When Fe8Pt (I4/mmm, No. 139) (double counting: fixed, kelvin: 600) is calculated with r2SCAN+DMFT at 600 K with a fixed double counting, paramagnetic, the paramagnet's gap by DMFT is 0.0 eV.